Simulation summary

Q: What does HSE06 ΔSCF on r2SCAN+rVV10 geometries give for a Ti atom (in C6H16N2Ti; bonded to 2 N, and to 2 O of the surface) of the adsorbed product of the step O-H* + O-Ti(NEtMe)3* → (O)2Ti(NEtMe)2* + HNEtMe (earlier: Ti(NEtMe)4 binds at O-H and loses NEtMe as HNEtMe) on hydroxylated anatase TiO2 (001) facet with 4.7 singly coordinated OH groups per nm² (areal coverage of 0.78 per square nanometer) (remark: not checked against measurements; the real surface's full reconstruction is left out; the product may have lower forms; less sure for a transition metal in a compound)?
A: The core-level Ti 2p3/2 binding-energy shift (relative to Ti bonded to 4 N in gaseous Ti(NEtMe)4) is 1.37 eV.